First-principles data

Task: estimate the DFT (r2SCAN) result for K2CaSi4O10 [P-1].
Answer: electron mass (at 13° from the normal to the ac plane) 0.50 m_e, electron mass (at 18° from a) 0.53 m_e and electron mass (at 18° from the normal to the ab plane) 0.57 m_e

Task: estimate the DFT (r2SCAN) result for orthorhombic potassium strontium phosphate (KSrPO₄) [Pnma, #62].
Answer: electron mass (along b) 0.46 m_e, electron mass (along c) 0.49 m_e and electron mass (along a) 0.50 m_e